## diamond cubic Si [Fd-3m], C on Si's site next to interstitial C, in its lowest form at each charge
DFT-r2SCAN results
remark: the spin is unsure; one charge would lose its carrier to a band
(-1/0) acceptor level above the valence band: 0.80 eV
pressure coefficient of the (0/-1) transition level relative to the valence band maximum: -14 meV/GPa
pressure derivative of the (0/-1) level depth below the conduction-band minimum: -4 meV/GPa

## metal–ferroelectric–metal stack (P4mm BaTiO3 (001) film, RuAl (001) electrodes with Ru termination, short-circuited), monodomain ferroelectric of 17 cation planes with TiO2 terminations, CsCl-type RuAl epitaxially strained to it, atomically sharp interfaces
r2SCAN+rVV10 results
remark: not checked against measurements; the electrode is strained by up to 5.9%; carriers spilled into the film in r2SCAN+rVV10, so barriers and fields reflect a pinned band edge, not the interface
OOP polarization at E = 0 for the atomic configuration at the center of the film: 26.1 μC cm⁻²
D-field in the middle of the film: 25.1 μC cm⁻²

## the aqueous cleavage of the Si-Si bond of SiF-Si under the dimer of a nine-atom cage cut from Si(100) and capped with H (a cluster model of silicon) by HF2⁻, 3 further explicit waters, etchant at 1 mol/L, associative path
r2SCAN-D4/SMD//B3LYP-D4 results
remark: this method missed its lab check; no saddle was found, so a constrained structure stands in for it
relative Gibbs energy of TS3 at 25 °C (Si-F bond formation and H transfer, separated reactants = 0): 70.0 kJ mol⁻¹

## gaseous PtS⁺, quartet, cation of: platinum monosulfide
ωB97X-D3(BJ) results
Pt–S interatomic distance: 2.079 Å

## filled β-Mn-type Mo3Pt2N, r2SCAN lattice parameters and atomic positions
DFT-PBEsol results
G/A (ballistic) across (001): 0.120 ×10¹⁵ S/m²
G/A (ballistic) across (110): 0.116 ×10¹⁵ S/m²
G/A (ballistic) across (111): 0.119 ×10¹⁵ S/m²

## gas-phase reaction SeH(OEt) → SeH + OEt
a collision-limit estimate on r2SCAN-D4//PBE0-D3(BJ) results
remark: not checked against measurements
log10(k∞,max/s⁻¹) at 200 °C: -3.6
log10(k∞,max/s⁻¹) at 300 °C: 0.2
log10(k∞,max/s⁻¹) at 400 °C: 2.8

## amorphous SiO2 with 4.1 F per nm², O atom (in C3H6O; bonded to C, and to Si of the surface) of reacted acetone (inserted into a surface Si-O bond), coverage 0.69 per nm²
r2SCAN ΔSCF on r2SCAN+rVV10 geometries results
remark: not checked against measurements; one small patch, and a learned potential made the glass; the surface is metastable, as it has a lower form; other products may be lower
core-level O 1s binding-energy shift (relative to O bonded to C in gaseous acetone): 0.47 eV
initial-state part of the O 1s shift (relative to O bonded to C in gaseous acetone): 1.55 eV
final-state (screening) part of the O 1s shift (relative to O bonded to C in gaseous acetone): -1.08 eV

## amorphous SiN:H containing 20 at.% hydrogen (modeled as Si44N62H26), reaction Si-H + HBr → Si-Br + H2 of one molecule with one Si-H bond, one site selected as typical, initial bond length 1.47 Å, attacked Si linked to 1 H and 3 N, leaving-group H to 1 Si
r2SCAN+rVV10 results
remark: this method missed its lab check on reaction energies; the glass is a bond-switching model
E_products − E_reactants (free molecule and empty glass as reactants, byproduct removed to the gas phase): 0.30 eV